First-principles data

formula  space group  case  theory  remark  ²⁵Mg Fermi contact term a_iso [MHz]  b(²⁵Mg) = (A∥ − a)/2 [MHz]
hafnium dioxide (HfO2)  Pca21  Mg_Hf defect, charge -1, spin 1/2, about C1 symmetry, nucleus: Mg with 6 O at 2.10 to 2.22 Å, part of the defect, 2.11 Å from the atom with the most spin  HSE  this charge is never the stable one; the electron may be partly the host's own; the isotropic part lacks core polarization  2.64  -0.25
B1 magnesia  -  (Sc_Mg–Sc_Mg) defect complex, charge 0, spin 1, about D2h symmetry, nucleus: Mg with 6 O at 2.08 to 2.15 Å, 2.95 Å from the atom with the most spin, mean of 4 alike  r2SCAN on HSE06 geometries  the isotropic part lacks core polarization  0.01  -0.23
theta-Al2O3  C2/m  Mg on Al's site next to interstitial H, charge +1, spin 1/2, on the Al site with 6 O at a mean 1.93 Å, about C1 symmetry, nucleus: Mg with 6 O at 1.94 to 2.17 Å, part of the defect, 2.11 Å from the atom with the most spin  HSE  HSE06, which gave the structure, may spread the hole too far; the isotropic part lacks core polarization  2.06  -0.27
β-Si3N4  P63/m  Mg on Si's site next to P on Si's site, charge +1, spin 1, about C1 symmetry, nucleus: Mg with 4 N at 1.91 to 1.98 Å, part of the defect, 1.98 Å from the atom with the most spin  r2SCAN on HSE06 geometries  the isotropic part lacks core polarization  2.78  0.07
4H-carborundum  -  (Be_Si–Mg_Si) defect complex, 4H polytype, charge 0, spin 1, on the hexagonal site of Si and the hexagonal site of Si, about C1 symmetry, nucleus: Mg with 4 C at 2.13 to 2.16 Å, part of the defect, 2.13 Å from the atom with the most spin  DD-PBE0 on HSE06 geometries  may be spin-contaminated; the isotropic part lacks core polarization  9.38  0.85
boron nitride (BN)  F-43m  (Mg_B–Mg_B) defect complex, charge 0, spin 1, about C2v symmetry, nucleus: Mg with 4 N at 1.81 to 1.86 Å, part of the defect, 1.86 Å from the atom with the most spin, mean of 2 alike  DD-PBE0 on HSE06 geometries  probably depends on the cell's size; the isotropic part lacks core polarization  5.19  -0.68
diamond cubic elemental silicon  Fd-3m  Mg_i defect, charge +1, spin 1/2, about Td symmetry, nucleus: Mg with 10 Si at 2.50 to 2.78 Å, part of the defect and with the most spin  r2SCAN on HSE06 geometries  probably depends on the cell's size; sensitive to the k-mesh; the isotropic part lacks core polarization  -84.5  0.00
hafnium zirconate (HfZrO4)  Pc  (Mg_Hf–H_i) defect complex, polar orthorhombic phase, Hf and Zr in alternate (001) planes, charge 0, spin 1/2, about C1 symmetry, nucleus: Mg with 7 O at 2.06 to 2.36 Å and 1 H at 2.14 Å, part of the defect, 2.1 Å from the atom with the most spin  HSE  this charge is never the stable one; the isotropic part lacks core polarization  2.85  -0.25
wurtzite aluminium nitride  -  (Ca_Al–Mg_Al) defect complex, charge +1, spin 3/2, about Cs symmetry, nucleus: Mg with 4 N at 1.98 to 2.11 Å, part of the defect, 2.11 Å from the atom with the most spin  HSE  a state with opposed spins is lower; the ground state is unsure; the isotropic part lacks core polarization  1.61  -0.29
quartz-type germanium oxide  -  Mg_Ge defect, charge -1, spin 1/2, about C2 symmetry, nucleus: Mg with 4 O at 1.87 to 1.97 Å, part of the defect, 1.96 Å from the atom with the most spin  r2SCAN on HSE06 geometries  the isotropic part lacks core polarization  4.05  0.10
α-quartz silicon dioxide  -  (Mg_Si–Mg_Si) defect complex, charge -1, spin 1/2, about C1 symmetry, nucleus: Mg with 4 O at 1.83 to 2.25 Å, part of the defect, 2.25 Å from the atom with the most spin  r2SCAN on HSE06 geometries  the isotropic part lacks core polarization  1.73  -0.25